First-principles data

Formula & Symmetry & Method & Polaron effective mass m$_p$* (holes) [m0] \\
\hline
AlAs & P4$_2$/mnm & DFT-r2SCAN & 0.53 \\
chalcopyrite CdSiP$_2$ & - & DFT-r2SCAN & 0.40 \\
ZnIn$_2$Se$_3$S & P1 & r²SCAN+rVV10 and r²SCAN & 0.77 \\
Cu2CdGeSe2S2 & Fmm2 & DFT-r2SCAN & 0.93 \\
BaSrBiSbO6 & R3 & DFT-r2SCAN & 2.8 \\
Ag$_2$Ga$_2$Se$_3$S & C2 & DFT-r2SCAN & 0.54 \\
Cu$_2$ScGaO$_4$ & P-3m1 & DFT-r2SCAN & 6.3 \\
Sr$_2$ZnAs$_2$ & Ibam & r²SCAN+rVV10 and r²SCAN & 0.62 \\
Sr$_4$SbAsO & I4mm & r²SCAN+rVV10 and r²SCAN & 0.74 \\
Ag$_3$InAl$_2$Se$_6$ & I-4 & r²SCAN+rVV10 and r²SCAN & 0.81 \\
ZnBeGe2N4 & I-4 & DFT-r2SCAN & 1.3 \\
chalcopyrite GaAlAs2 & I-42d & DFT-r2SCAN & 0.46 \\
Cd$_2$Ge$_2$AsP$_3$ & C2 & DFT-r2SCAN & 0.24 \\
TiGeO$_4$ & I-4m2 & DFT-r2SCAN & 7.0 \\
anatase (TiO$_2$) & - & DFT-r2SCAN & 3.5 \\
Cu$_2$C$_5$NH$_4$SBr & Pc & DFT-r2SCAN & 1.7 \\
Zr₂Ni₂AlBi & #122 & DFT-r2SCAN & 2.1 \\
RuP$_3$ & P-1 & DFT-r2SCAN & 1.5 \\
SrAl$_2$Sb$_2$O$_7$ & R32 & DFT-r2SCAN & 7.9 \\
ordered Mg$_{0.5}$Zn$_{0.5}$Te & I-42d & r²SCAN+rVV10 and r²SCAN & 0.82 \\
CdZn$_4$Te$_4$S & Imm2 & r²SCAN+rVV10 and r²SCAN & 0.39 \\
Ca$_4$BiNTe & Cmcm & r²SCAN+rVV10 and r²SCAN & 0.44 \\
MgBe$_2$S$_3$ & Cc & DFT-r2SCAN & 1.4 \\
Zn$_3$WN$_4$ & Pmn2$_1$ & DFT-r2SCAN & 2.0 \\